First-principles data

Formula; Space group; System; Theory; Average bond length from Co to its 10 closest atoms [angstrom]
CoNiGeSi; Pmn21; (2+2) SL; PBE; 2.527